Simulation summary

[a mean-field microkinetic model on rev-vdW-DF2 (worse than guessing on published processes)] thermal Rh ALD on Rh(111) using a Rh(EtCp)(CO)2/O3/H2 pulse sequence, doses: 10 Pa for 2 s then 100 Pa for 10 s then 100 Pa for 10 s, with 5 s purges (remark: this model missed its lab check; depends on steps whose barriers are unknown; the model has no sink for the precursor's carbon, so any that stays limits growth; no growth of Rh; that may be false, as this functional puts deposition too far uphill; not yet steady): net Rh loading per cycle at T = 100 °C = 0.14 atoms/nm²